Task: estimate the ωB97M-V with measured sublimation enthalpies result for the reaction Mo(CH2CHCH2)Cp(CO)2(g) + 3 CH3CH2OH(g) → Mo(s) + 8/3 CH3CHCH2(g) + 3 CH3CHO(g) + 2 CO(g) (remark: this method missed its lab check).
Answer: reaction enthalpy at 298 K 1.40 eV

Q: What does CCSD(T) with measured sublimation enthalpies give for the reaction Ru(EtCp)(dmpd)(g) + 4 H2(g) → Ru(s) + 7 C2H4(g) (dmpd: 2,4-dimethylpentadienyl)?
A: The reaction enthalpy at 298 K is 2.44 eV.

Task: estimate the CCSD(T) with measured sublimation enthalpies and rev-vdW-DF2's formation energy of the solid result for the reaction NiCp2(g) + 2 SiH3N(CH3)2(g) → NiSi2(s) + 2 CpH(g) + 2 HN(CH3)2(g) + H2(g).
Answer: reaction enthalpy at 298 K -1.04 eV

Q: What does CCSD(T) with measured sublimation enthalpies give for the reaction Ir(C2H4)2Cp(g) + 41/4 O2(g) → Ir(s) + 9 CO2(g) + 4 H2(g) + 5/2 H2O(g)?
A: The reaction enthalpy at 298 K is -45.42 eV.

Task: estimate the ωB97M(2) with measured sublimation enthalpies result for the reaction Rh(CH2CHCHCH2)Cp(g) + 5/6 chd(g) → Rh(s) + 3/2 C6H6(g) + CpH(g) + 4/3 H2(g) (chd: 1,3-cyclohexadiene) (remark: the same calculation in ωB97M-V missed its lab check).
Answer: reaction enthalpy at 298 K -0.58 eV

Q: What does ωB97M-V with measured sublimation enthalpies and rev-vdW-DF2's formation energy of the solid give for the reaction Mo(N(CH3)2)4(g) + Si2H6(g) → MoSi2(s) + 4 CH3NCH2(g) + 5 H2(g) (remark: this method missed its lab check)?
A: The reaction enthalpy at 298 K is -0.02 eV.

Q: What does ωB97M-V with measured sublimation enthalpies and rev-vdW-DF2's formation energy of the solid give for the reaction 9 AlH3(N(CH3)3)(g) + 2 Co(CO)3(NO)(g) → Co2Al9(s) + 9 N(CH3)3(g) + 6 CO(g) + 23/2 H2(g) + N2(g) + 2 H2O(g) (remark: this method missed its lab check)?
A: The reaction enthalpy at 298 K is -7.94 eV.

Q: What does ωB97M(2) with measured sublimation enthalpies and rev-vdW-DF2's formation energy of the solid give for the deposition reaction W(CO)6 + Si2H6 → WSi2 + 6 CO + 3 H2 (solid WSi2, all other species gaseous) (remark: the same calculation in ωB97M-V missed its lab check)?
A: The reaction enthalpy at 298 K is 1.89 eV.

Q: What does CCSD(T) with measured sublimation enthalpies and rev-vdW-DF2's formation energy of the solid give for the reaction Ir(CH2CHCH2)3(g) + 3/2 Al(CH3)2Cl(g) → IrAl(s) + 1/2 AlCl3(g) + 3 CH3CHCH2(g) + 3/2 C2H2(g) + 3/2 H2(g)?
A: The reaction enthalpy at 298 K is 0.80 eV.